DFT results

TlInSeBr6 (space group I-4) by PBEsol -> formation energy -0.58 eV/atom
Hf8Co2MgAg (space group I4/mmm) by r2SCAN -> formation energy -0.14 eV/atom
Ga3Al2N2P3 (space group R3m) by r2SCAN -> formation energy -0.42 eV/atom
Zn2Sc3InO8 (space group R-3m) by r2SCAN+D3(BJ)-ATM -> formation energy -2.85 eV/atom